## YNb2Al4 in #139, W_Nb center, 1 in 8
hybrid DFT (HSE06) results
average DOS within approximately ±0.4 eV of the Fermi level: 0.329 states/eV per atom

## Mg5Zn4 in #139, Cd_Zn center, 1 in 12
BEEF-vdW results
average DOS within approximately ±0.4 eV of the Fermi level: 0.357 states/eV per atom

## Zr3GeO8 in I-42m, Rh substituting for Zr (8-fold site), 1 in 6
PBEsol+SOC results
total spin magnetic moment of the cell: 0.961 Bohr magnetons
largest local magnetic moment (spin contribution): 0.535 Bohr magnetons
largest magnitude of the atomic orbital moment μL: 0.117 Bohr magnetons

## VWCr2 in P4/mmm, Zr substituting for W, 1 in 8
TASK results
remark: doubtful: the average over energy may be far from the value at the Fermi level itself, and can even change the other way
average DOS within approximately ±0.4 eV of the Fermi level: 0.654 states/eV per atom